Computed values

* Pt3NiSi4 in No. 6, +1% biaxial strain in the (001) plane: PET-OMat-S (machine-learned potential) volume 14.7 A^3/atom
* Hf3Nb2O10 in No. 139, +2.4% biaxial strain in the (001) plane: PET-MAD-S 1.6 (machine-learned potential) volume 11.0 A^3/atom
* In4PAsSb2 in C2: DFT (LDA) volume 29.7 A^3/atom
* Zr3Mo3Si2 in No. 155, -1% biaxial strain in the (0001) plane: DFT (PBEsol) volume 16.4 A^3/atom